First-principles data

Crystal	Symmetry	Case	Theory	Remark	Result
Fe4NiAl5	P4/mmm, no. 123	Au substituting for Ni (Au_Ni), 1 out of 4	r2SCAN	doubtful	mean density of states in a window of roughly ±0.4 eV centred on EF 0.451 states/eV per atom; spin polarization around the Fermi energy -26.90 %; total spin moment per cell 10.96 μ_B; maximum atom-resolved spin moment 2.518 μ_B
YPt9Ga2	P4/mmm, no. 123	-	AM05	-	mean density of states in a window of roughly ±0.4 eV centred on EF 0.575 states/eV per atom
vacancy-ordered double perovskite Rb2ZrCl6	-	-	r2SCAN	-	theoretical E_gap 4.01 eV
La2Sb4O8BrCl	I4/mmm	-	PBEsol	-	cell volume per atom 16.5 Å³ per atom